{"formula": "hexagonal Nb₄AuSnC₂", "sg": "P-6m2, #187", "xc": "r²SCAN", "imaginary dielectric function ε_2 (interband only) at 3 eV": 17, "imaginary dielectric function ε_2 (interband only) at 5 eV": 12}
{"formula": "tetragonal Ti₅GeSb₂", "sg": "I4/mcm, #140", "xc": "r²SCAN", "imaginary dielectric function ε_2 (interband only) at 3 eV": 13, "imaginary dielectric function ε_2 (interband only) at 5 eV": 10}